First-principles data

a-Si₃N₄ surface bearing 4.3 NH₂ groups and 4.3 NH groups per nm², reaction Ru(chd)(CO)3 → Ru(chd)(CO)2* + CO (Ru(chd)(CO)3 = tricarbonyl(1,3-cyclohexadiene)ruthenium) at a full inhibitor layer of butanal (bound by butanal → C4H8O*; 0.9 per nm²), simulation cell cross-section 1.16 nm² / ωB97M-V//r2SCAN+rVV10 (remark: not checked against measurements; its edge-sharing tetrahedra may be unusually reactive; one patch of a glass that a learned potential made; the slab has a lower form) / reaction energy (from the separated reactants to the adsorbed products) -0.13 eV / reaction energy (from the separated reactants to the separated products) 0.12 eV